Simulation summary

Ti2Fe2Rh2GaAl [P-4m2, #115], strained +4.5% in shear between [100] and [001] by r2SCAN meta-GGA -> elastic strain energy 10.88 meV/atom, shear stress 5.920 GPa
Ga4AlN2As3 [R3m] by MS-B86bl -> density of states N(E) averaged over approximately E_F ± 0.2 eV 0.062 states/eV per atom
ordered Ge0.5Si0.5O2 [I4_1md, #109], -1.5% (001) biaxial strain by r2SCAN meta-GGA -> atomic volume 8.4 A^3/atom
LaCuAg3Si2 [Amm2] by r2SCAN meta-GGA -> longest Ag–neighbour distance in the first coordination sphere 3.012 angstrom
Ta5Ge2C3 [R-3m, #166] by PET-OMAD-S (machine-learned potential) -> Hill shear modulus 103.2 GPa, modulus of elasticity (Hill average) 266.7 GPa, C11 308.4 GPa, C12 132.1 GPa, C13 184.0 GPa, C33 313.0 GPa
RuIr3 [Pm-3m] by PBEsol+DMFT -> maximum long-time d-shell magnetic moment in the paramagnetic phase 0.107 Bohr magnetons, highest instantaneous on-site magnetic moment of the d electrons 1.560 Bohr magnetons, ratio of the quasiparticle effective mass to the band mass 1.061
Ta3MoCo2Cu2 [P4mm, #99] by DFT (PBEsol) -> atomic volume 14.0 A^3/atom
CrAs2 [Pnn2], at 2.5 GPa by DFT (PBEsol) -> maximum spin magnetic moment on a single atom 1.998 Bohr magnetons